{"compound": "Y6PN2S3", "space_group": "C2/m", "method": "r2SCAN", "V/N [Å³ per atom]": 19.2}
{"compound": "Cu(NH3)2Br", "space_group": "C2/c", "method": "r²SCAN+rVV10 shifted to the HSE06 gap", "index of refraction for b-polarized light (589 nm)": 1.72, "refractive index (589 nm, nearly ⊥ bc plane)": 1.77, "index of refraction at 589 nm for light polarized 3° from the c-axis": 1.93}
{"compound": "C₁₆H₂₈Cl₆MnN₄", "space_group": "P1̄", "method": "r²SCAN+rVV10", "hull distance [meV atom⁻¹]": 107, "cohesive energy per atom [eV atom⁻¹]": 4.35, "mass density [g/cm3]": 1.62}
{"compound": "NbTa₃C", "space_group": "C2/m", "method": "r2SCAN", "Vzz at the Nb nucleus [×10²¹ V/m²]": 3.40, "Nb-site field-gradient asymmetry parameter": 0.06, "size of the Nb NMR quadrupolar coupling CQ [MHz]": 26.3, "max. NQR freq. (Nb) [MHz]": 4.38, "Vzz at the C nucleus [×10²¹ V/m²]": -0.96, "C-site field-gradient asymmetry parameter": 0.13}